## Co(acac)2 adsorbed on Si-terminated CoSi2(111) precovered with 6.1 Co per nm², 1.49 nm² cell, acac: acetylacetonate
rev-vdW-DF2 results
shortest bond from adsorbate Co to surface Si: 2.52 Å
shortest bond from adsorbate Co to surface Co: 2.63 Å
shortest bond from adsorbate C to surface Co: 2.08 Å
shortest bond from adsorbate O to surface Co: 1.95 Å
longest C-C bond length within the adsorbate: 1.51 Å
longest Co-O bond length within the adsorbate: 1.91 Å